First-principles data

compound & space group & system & theory & theoretical energy band gap [eV] \\
\hline
ordered SnS$_{0.75}$Se$_{0.25}$Te & P3m1 & - & rVV10 & 0.0 \\
ordered InP$_{0.4}$As$_{0.4}$Sb$_{0.2}$ & Cm & +1.6% [100] uniaxial strain & HISS+SOC & 0.7 \\